* cubic RuTaSb (#216), Ge dopant on a Sb site (GeSb): r2SCAN with HSE06 band edges transition level above valence band (0/-1) 0.01 eV, transition level below conduction band (0/-1) 1.28 eV
* trigonal SnTi<sub>2</sub>O<sub>6</sub> (#162), O vacancy (VO): DFT-HSE06 (remark: further charges may be stable) transition level above valence band (+2/0) 2.77 eV, transition level below conduction band (+2/0) 0.70 eV